Calculated properties

Compound; System; Method; Remark; Result
amorphous InGaZnO_x (In/Ga/Zn molar ratio 5/1/3); "O atom (bonded to 2 In and 2 Zn; 2.99 Å from the defect) at an O vacancy (charge +2; the missing O was bonded to 2 In and 2 Zn; nearest metals Zn at 2.3 Å, In at 2.6 Å, Zn at 2.8 Å, In at 2.8 Å and Ga at 3.1 Å)"; r²SCAN; "not checked against measurements; a learned potential made the glass; includes a lasting rearrangement of the glass; without the cell's charged background, about 0.2 eV higher per unit of positive charge; with the core hole its sign may differ"; "initial-state O 1s core-level shift (CLS) from the mean O binding energy in the defect-free film 0.57 eV; initial-state O 1s core-level shift (CLS) from the same atom's binding energy in the pristine structure 0.21 eV"
Hf(NH)(ads) → Hf(ads) + NH(ads) on HfN(100) with mixed Hf/N termination; -; RPBE//rev-vdW-DF2; the program warned about an electronic state; forward activation barrier from the adsorbed reactant 2.31 eV
amorphous InGaZnO_x (In/Ga/Zn molar ratio 5/1/6); "Zn atom (bonded to 4 O; 3.44 Å from the defect) at interstitial H (charge -1; as H on metal; nearest metals Zn at 1.7 Å, In at 2.0 Å, In at 2.8 Å, In at 3.0 Å and Zn at 3.1 Å)"; r²SCAN; "not checked against measurements; a learned potential made the glass; usually not the lowest form at this charge; without the cell's charged background, about 0.2 eV higher per unit of positive charge; with the core hole its sign may differ"; "initial-state Zn 1s core-level shift (CLS) from the mean Zn binding energy in the defect-free film -0.59 eV; initial-state Zn 1s core-level shift (CLS) from the same atom's binding energy in the pristine structure 0.08 eV"
Al(Me-amd)(CH3)2 on NiAl(110) terminated by both Al and Ni; Me-amd: N,N'-dimethylacetamidinate; detailed balance with unit sticking on rev-vdW-DF2; this method missed its lab check on binding energies; "log10(k_des/s⁻¹) at 200 °C 7.3; log10(k_des/s⁻¹) at 300 °C 9.6; log10(k_des/s⁻¹) at 400 °C 11.3"
gas-phase DEA reaction GeHFCl + e⁻ → GeHCl + F⁻; -; r2SCAN-D4//ωB97X-D3(BJ); not checked against measurements; thermochemical onset at 0 K 0.73 eV
SiF overlayer on the Si-terminated (011) face of PtSi (b < a < c axis setting); 1.58 nm² cell; RPBE//rev-vdW-DF2; not checked against measurements; "adsorbate formation energy, averaged over all adsorbates at 0.6/nm², with respect to HF(g), SiH4(g) and H2(g) -1.00 eV; adsorbate formation energy, averaged over all adsorbates at 2.5/nm², with respect to HF(g), SiH4(g) and H2(g) -1.13 eV; adsorbate formation energy, averaged over all adsorbates at 7.6/nm², with respect to HF(g), SiH4(g) and H2(g) -1.05 eV; adsorbate formation energy, averaged over all adsorbates at 10.1/nm², with respect to HF(g), SiH4(g) and H2(g) -0.93 eV; adsorbate formation energy, averaged over all adsorbates at 11.4/nm², with respect to HF(g), SiH4(g) and H2(g) -0.73 eV; adsorbate formation energy, averaged over all adsorbates at 12.0/nm², with respect to HF(g), SiH4(g) and H2(g) -0.65 eV"
(0001)-oriented α-quartz SiO2 with 2 Cl in place of each of 3.5 O atoms per nm² of its originally bare, siloxane-bridged surface; reaction O(surface) + 2 HCl(g) → 2 Cl(surface) + H2O(g), 1.44 nm² cell; (RPA+rSE)@PBEsol//r2SCAN+rVV10; "not checked against measurements; a rebuilt layer, which a real surface needn't reach"; ΔEr averaged over coverage from 0 to this value 0.22 eV
Al/F co-substituted tetragonal ZrO2 of space group P42/nmc, with Al on 6.25% of cation sites and F on 3.12% of anion sites; stress-free, one quasi-random Zr30Al2O62F2 cell; r²SCAN; not checked against measurements; one third of the trace of the optical dielectric tensor 4.89